r2SCAN+D3(BJ)-ATM gives CuBiH4 (space group #65) (3 GPa) (remark: doubtful: it relaxed to a cell whose proportions differ from the given one's by over 8%) an average DOS within approximately ±0.2 eV of the Fermi level of 0.187 states/eV per atom. PBEsol predicts that TiMoS4 (space group #10) has an average DOS within approximately ±0.2 eV of the Fermi level of 0.542 states/eV per atom. PBE gives RhCo4Ni2 (space group #160) (+1.5% biaxial strain parallel to (0001)) an average DOS within approximately ±0.2 eV of the Fermi level of 1.279 states/eV per atom, a spin polarization ratio near the Fermi energy of -65.24 %, a maximum spin magnetic moment on a single atom of 1.886 μ_B, a total energy per atom referenced to zero strain of 7.086 meV/atom and an average in-plane stress (σxx + σyy)/2 (tensile > 0) of 6.271 GPa. LDA gives Al2NAs (space group #31) ([100] axis strained by +2%, remaining dimensions unchanged) an average DOS within approximately ±0.2 eV of the Fermi level of 0.072 states/eV per atom, a total energy per atom referenced to zero strain of 3.006 meV/atom and a uniaxial stress σ (positive in tension) of 3.218 GPa.